Formula & Space group & Functional & Remark & Energetic preference for ferromagnetism over the lowest-lying alternative ordering [meV per magnetic atom] \\
\hline
BaSrCrRuO$_{6}$ & P6$_{3}$mc, hexagonal & DFT-r2SCAN & - & -374 \\
Zr$_{9}$CoPd$_{8}$CuPb$_{9}$ & I$\bar{4}$m2, tetragonal & DFT-r2SCAN & the magnetic order is undecided & 0.0 \\
Mn$_{12}$RuSn$_{3}$ & Im$\bar{3}$m, cubic & DFT-r2SCAN & - & -146 \\
MnS & Ibam, orthorhombic & DFT-r2SCAN & - & -162 \\
Co$_{2}$Al$_{2}$S$_{5}$ & Pm, monoclinic & r2SCAN+rVV10 & - & -165 \\
K$_{3}$Mn$_{5}$Al$_{2}$TiO$_{16}$ & P1, triclinic & r2SCAN+rVV10 & the magnetic order is undecided & -21 \\
Fe$_{2}$Ni$_{3}$Si$_{3}$ & Cmcm, orthorhombic & DFT-r2SCAN & - & -55 \\
CuCoO$_{2}$ & C2/m, monoclinic & r2SCAN+U & - & -87 \\